Calculated properties

## In2Sn7 (P-31m)
PBEsol results
remark: without LO-TO splitting
maximum zone-center phonon frequency (no LO-TO splitting): 101 cm⁻¹

## Sc2MnRh3 (P-3m1)
PBEsol results
remark: without LO-TO splitting
maximum zone-center phonon frequency (no LO-TO splitting): 263 cm⁻¹

## NaCa3Bi2H (Immm)
PBEsol results
remark: without LO-TO splitting
maximum zone-center phonon frequency (no LO-TO splitting): 886 cm⁻¹

## MgCd4Se2Te3 (Cm)
MACE-MPA-0+D3(BJ) (machine-learned potential) results
remark: without LO-TO splitting
maximum zone-center phonon frequency (no LO-TO splitting): 275 cm⁻¹

## CoPd2Ni4 (R3m)
EAM (force field) results
remark: without LO-TO splitting
maximum zone-center phonon frequency (no LO-TO splitting): 298 cm⁻¹

## TiCuGeSi (P4/nmm)
PBEsol results
remark: without LO-TO splitting
maximum zone-center phonon frequency (no LO-TO splitting): 319 cm⁻¹

## InSeO3F (P-1)
PBEsol results
remark: without LO-TO splitting
maximum zone-center phonon frequency (no LO-TO splitting): 820 cm⁻¹

## Sc2GeS (R-3m)
PBEsol results
remark: without LO-TO splitting
maximum zone-center phonon frequency (no LO-TO splitting): 304 cm⁻¹

## GaAl2B2N5 (Imm2)
MACE-MPA-0 (machine-learned potential) results
remark: without LO-TO splitting
maximum zone-center phonon frequency (no LO-TO splitting): 936 cm⁻¹

## In2BiO5 (C2/c)
PBEsol results
remark: without LO-TO splitting
maximum zone-center phonon frequency (no LO-TO splitting): 582 cm⁻¹

## SrMnPdAs2 (I-4m2)
PBEsol results
remark: without LO-TO splitting
maximum zone-center phonon frequency (no LO-TO splitting): 216 cm⁻¹

## WPt12 (Im-3)
MACE-MPA-0 (machine-learned potential) results
remark: without LO-TO splitting
maximum zone-center phonon frequency (no LO-TO splitting): 176 cm⁻¹

## Sc3IrGa2Al3 (P-62m)
PBEsol results
remark: without LO-TO splitting
maximum zone-center phonon frequency (no LO-TO splitting): 383 cm⁻¹

## Fe2CoNi3 (P-3m1)
EAM (force field) results
remark: without LO-TO splitting
maximum zone-center phonon frequency (no LO-TO splitting): 304 cm⁻¹

## BaIrRhB2 (I-4m2)
PBEsol results
remark: without LO-TO splitting
maximum zone-center phonon frequency (no LO-TO splitting): 574 cm⁻¹

## V4ZnC2S (P-6m2)
PET-MAD-S 1.6 (machine-learned potential) results
remark: without LO-TO splitting
maximum zone-center phonon frequency (no LO-TO splitting): 655 cm⁻¹

## Ca3Sn (P6_3/mmc)
PET-MAD-S 1.6 (machine-learned potential) results
remark: without LO-TO splitting
maximum zone-center phonon frequency (no LO-TO splitting): 218 cm⁻¹

## ZrNi2Ge3 (I4/mmm)
PBEsol results
remark: without LO-TO splitting
maximum zone-center phonon frequency (no LO-TO splitting): 337 cm⁻¹

## Ni2PtF8 (C2/m)
MACE-MPA-0 (machine-learned potential) results
remark: not the ground state; without LO-TO splitting
maximum zone-center phonon frequency (no LO-TO splitting): 612 cm⁻¹

## Ir2CoPt (R3m)
MACE-MPA-0 (machine-learned potential) results
remark: without LO-TO splitting
maximum zone-center phonon frequency (no LO-TO splitting): 227 cm⁻¹

## PtAu3In2 (C2/m)
PET-OMAD-S (machine-learned potential) results
remark: doubtful: it relaxed to a cell whose proportions differ from the given one's by over 8%; without LO-TO splitting
maximum zone-center phonon frequency (no LO-TO splitting): 183 cm⁻¹

## In2AlPAs2 (I-4m2)
PET-OMAD-S (machine-learned potential) results
remark: without LO-TO splitting
maximum zone-center phonon frequency (no LO-TO splitting): 348 cm⁻¹

## SnZrBr6 (R-3)
PBEsol results
remark: without LO-TO splitting
maximum zone-center phonon frequency (no LO-TO splitting): 196 cm⁻¹

## Au2Ga2Sn (P6_3/mmc)
PET-MAD-S 1.6 (machine-learned potential) results
remark: without LO-TO splitting
maximum zone-center phonon frequency (no LO-TO splitting): 168 cm⁻¹